Task: estimate the DFT (PBEsol) result for LuScTa₂O₈ [P2] ((100)-plane biaxial strain: -0.75%).
Answer: energy relative to the unstrained structure 0.897 meV/atom and mean in-plane stress σ_∥ (positive = tensile) -1.358 GPa

Task: estimate the DFT (PBEsol) result for Rb₃SbF₆ [R3] ((0001)-plane biaxial strain: -2%).
Answer: energy relative to the unstrained structure 3.287 meV/atom and mean in-plane stress σ_∥ (positive = tensile) -1.122 GPa

Q: What does MACE-MPA-0 (machine-learned potential) give for Ba₄SiGe₃ [Cm] (uniaxially strained by +0.8% along [010])?
A: The energy relative to the unstrained structure is 0.286 meV/atom and the σ (uniaxial, tension positive) is 0.342 GPa.

Task: estimate the CHGNet 0.3.0 (machine-learned potential) result for NaAgCdSeS [P3m1] (-1.5% uniaxial strain along [1-100]).
Answer: energy relative to the unstrained structure -0.047 meV/atom and σ (uniaxial, tension positive) -0.079 GPa

Task: estimate the PET-OMat-S (machine-learned potential) result for CoPt3 [Pm-3m] (-1% biaxial strain in the (110) plane).
Answer: energy relative to the unstrained structure 3.170 meV/atom and mean in-plane stress σ_∥ (positive = tensile) -3.479 GPa

Q: What does PET-OMat-S (machine-learned potential) give for Ti₃NbC₂N₂ [R3m] (uniaxially strained by -3% along [112̄0])?
A: The energy relative to the unstrained structure is 11.23 meV/atom and the σ (uniaxial, tension positive) is -11.94 GPa.

Task: estimate the r2SCAN meta-GGA result for In₄GaAsSb₄ [Imm2] ((001)-plane biaxial strain: -0.8%) (remark: doubtful).
Answer: energy relative to the unstrained structure 0.951 meV/atom

Task: estimate the PET-OMat-S (machine-learned potential) result for inverse Heusler Ti₂FeGa [F4̄3m] (uniaxially strained by +1.2% along [111]).
Answer: energy relative to the unstrained structure 0.964 meV/atom and σ (uniaxial, tension positive) 1.835 GPa

Q: What does r2SCAN meta-GGA give for SnGe₅SeTe₅ [Cm] (uniaxially strained by -3% along [001])?
A: The energy relative to the unstrained structure is 4.606 meV/atom and the σ (uniaxial, tension positive) is -1.694 GPa.

Q: What does PET-MAD-S 1.6 (machine-learned potential) give for lithium cyanide (LiCN) [Pnma] (strained +3.6% in shear between [001] and [010])?
A: The energy relative to the unstrained structure is 0.146 meV/atom and the shearing stress (τ) is 0.070 GPa.

Task: estimate the PET-MAD-S 1.6 (machine-learned potential) result for NaLiGeTeO6 [R3] (+1% biaxial strain in the (0001) plane).
Answer: energy relative to the unstrained structure 2.486 meV/atom and mean in-plane stress σ_∥ (positive = tensile) 3.366 GPa

Task: estimate the DFT (PBEsol) result for FeRh₃Al₂ [P4/mmm] (ε_biax = -2.4% in the (001) plane, all other strains zero).
Answer: energy relative to the unstrained structure 24.42 meV/atom and mean in-plane stress σ_∥ (positive = tensile) -12.93 GPa

Q: What does SevenNet-0 (machine-learned potential) give for AgFe₂SbTe₄ [Aem2] ((001)-plane biaxial strain: +2.4%)?
A: The energy relative to the unstrained structure is 1.616 meV/atom and the mean in-plane stress σ_∥ (positive = tensile) is 0.438 GPa.

Q: What does DFT (PBEsol) give for Ga₆Al₂P₅Sb₃ [R3m] ((112̄0)-plane biaxial strain: -1.6%)?
A: The energy relative to the unstrained structure is 5.340 meV/atom and the mean in-plane stress σ_∥ (positive = tensile) is -2.234 GPa.

Q: What does PET-OMat-S (machine-learned potential) give for LuBiC₃N₆ [R3] (ε_biax = +2% in the (0001) plane, all other strains zero)?
A: The energy relative to the unstrained structure is 4.408 meV/atom and the mean in-plane stress σ_∥ (positive = tensile) is 2.096 GPa.

Task: estimate the r2SCAN meta-GGA result for In8As7Sb [P-4m2] (+3.6% biaxial strain in the (001) plane, other dimensions held).
Answer: energy relative to the unstrained structure 26.22 meV/atom and mean in-plane stress σ_∥ (positive = tensile) 3.700 GPa

Task: estimate the MACE-MPA-0 (machine-learned potential) result for MnPd₅ [Amm2] (uniaxially strained by +0.75% along [100]).
Answer: energy relative to the unstrained structure 0.531 meV/atom and σ (uniaxial, tension positive) 1.461 GPa

Q: What does MACE-MPA-0 (machine-learned potential) give for MnCo₂Zn₃ [Cmmm] ((001)-plane biaxial strain: +0.5%)?
A: The energy relative to the unstrained structure is 0.207 meV/atom and the mean in-plane stress σ_∥ (positive = tensile) is 0.537 GPa.

Q: What does r2SCAN meta-GGA give for Zn₆STe₅ [P3m1] ((101̄0)-plane biaxial strain: +1.5%)?
A: The energy relative to the unstrained structure is 3.633 meV/atom and the mean in-plane stress σ_∥ (positive = tensile) is 1.467 GPa.

Task: estimate the r2SCAN meta-GGA result for Mg2AsP7 [P1] (-3% uniaxial strain along [001]).
Answer: energy relative to the unstrained structure 6.917 meV/atom and σ (uniaxial, tension positive) -3.631 GPa

Task: estimate the r2SCAN meta-GGA result for BaSrNH [Cm] (+2% biaxial strain in the (010) plane, other dimensions held).
Answer: energy relative to the unstrained structure 3.779 meV/atom and mean in-plane stress σ_∥ (positive = tensile) 1.569 GPa

Task: estimate the r2SCAN meta-GGA result for bismuth oxysulfide (Bi₂O₂S) [Pnnm] ((100)-plane biaxial strain: +0.5%).
Answer: energy relative to the unstrained structure 0.310 meV/atom and mean in-plane stress σ_∥ (positive = tensile) 0.736 GPa

Task: estimate the DFT (PBEsol) result for Ti₅TaSb₂ [P4̄m2] (uniaxially strained by +1% along [001]).
Answer: energy relative to the unstrained structure 0.976 meV/atom and σ (uniaxial, tension positive) 1.842 GPa

Q: What does rev-vdW-DF2 give for TiSn₃S₈ [P3m1] (uniaxially strained by +1% along [11̄00])?
A: The energy relative to the unstrained structure is 0.736 meV/atom and the σ (uniaxial, tension positive) is 1.135 GPa.